Computed values

When cubic NaBa4Sb3O12 (Im-3m) is calculated with DFT (r2SCAN), the average electron effective mass is 0.38 m_0.
We ran DFT (r2SCAN) on RbAsH2 (Pmmn) and found that its average electron effective mass is 0.37 m_0.
When Pd2SeBr2 (I41/amd) is calculated with r²SCAN+rVV10, the average electron effective mass is 0.92 m_0.
We ran r²SCAN+rVV10 on K5AuBr4 (C2/m) and found that its average electron effective mass is 0.98 m_0.